Formula	Symmetry	Method	Remark	E − E(P$\bar{1}$ order, 80% unlike pairs) [meV/atom]
triclinic intermetallic FeCo$_{2}$NiPd	No. 1	MS1	doubtful: it includes the strain energy of another functional's geometry	21.47